Computed values

Q: What does r2SCAN give for an O atom (bonded to 2 In and 1 Ga at 1.79 to 2.19 Å) in amorphous phase of InGaZnO$_4$ (3 K/ps quench) (defect-free, quenched sample 7) (remark: such values missed their lab check; a learned potential made the glass)?
A: The ¹⁷O QCC (C_Q) is 4.84 MHz and the EFG tensor asymmetry is 0.72.